DFT results

the reaction MoCl4* → MoCl3* + Cl* on Mo(321) precovered with 12.6 NH per nm², 1.11 nm² cell by rev-vdW-DF2 (remark: this method missed its lab check on clean surfaces' barriers; any barrier to entering the layer is left out) => transition-state energy relative to the gas-phase reactant -3.76 eV